We ran HISS + transition-state theory with r2SCAN prefactors on H_i in a-In-Ga-O (In:Ga = 1:2) (structure 2, 180 atoms per cell) (remark: a learned potential made the glass; the activation energy is too high, to judge by measurements) and found that its defect diffusivity at 100 °C in charge state +1, as log10(D in cm²/s) is -20.1, its defect diffusivity at 200 °C in charge state +1, as log10(D in cm²/s) is -16.0, its defect diffusivity at 300 °C in charge state +1, as log10(D in cm²/s) is -13.3 and its defect diffusivity at 400 °C in charge state +1, as log10(D in cm²/s) is -11.4.
We ran DD-PBE0 + transition-state theory with r2SCAN prefactors on H_i in low-density a-InGaZnO4 (ρ = 5.24 g/cm³) (structure 5, 168 atoms per cell) (remark: a learned potential made the glass; the activation energy is too high, to judge by measurements) and found that its log10 of the effective defect diffusivity in cm²/s at 100 °C, Fermi level at the conduction band minimum, including trapping at charge -1 is -20.0, its log10 of the effective defect diffusivity in cm²/s at 200 °C, Fermi level at the conduction band minimum, including trapping at charge -1 is -15.9, its log10 of the effective defect diffusivity in cm²/s at 300 °C, Fermi level at the conduction band minimum, including trapping at charge -1 is -13.2 and its log10 of the effective defect diffusivity in cm²/s at 400 °C, Fermi level at the conduction band minimum, including trapping at charge -1 is -11.3.
When vacant O site in amorphous In–Ga oxide (In:Ga = 1:5) (structure 1, 180 atoms per cell) is calculated with HSE06 + transition-state theory with r2SCAN prefactors (remark: a learned potential made the glass; not checked against measurements), the log10 of the effective defect diffusivity in cm²/s at 100 °C, Fermi level at the conduction band minimum, including trapping at charge 0 is -23.1, the log10 of the effective defect diffusivity in cm²/s at 200 °C, Fermi level at the conduction band minimum, including trapping at charge 0 is -18.7, the log10 of the effective defect diffusivity in cm²/s at 300 °C, Fermi level at the conduction band minimum, including trapping at charge 0 is -15.7 and the log10 of the effective defect diffusivity in cm²/s at 400 °C, Fermi level at the conduction band minimum, including trapping at charge 0 is -13.6.
We ran r2SCAN + transition-state theory on H_i in a-Ga-Zn-O (Ga:Zn = 5:1) (structure 2, 174 atoms per cell) (remark: a learned potential made the glass; the activation energy is too high, to judge by measurements) and found that its log10 of the effective defect diffusivity in cm²/s at 100 °C, Fermi level at the conduction band minimum, including trapping at charge -1 is -14.2, its log10 of the effective defect diffusivity in cm²/s at 200 °C, Fermi level at the conduction band minimum, including trapping at charge -1 is -11.7, its log10 of the effective defect diffusivity in cm²/s at 300 °C, Fermi level at the conduction band minimum, including trapping at charge -1 is -10.1 and its log10 of the effective defect diffusivity in cm²/s at 400 °C, Fermi level at the conduction band minimum, including trapping at charge -1 is -9.0.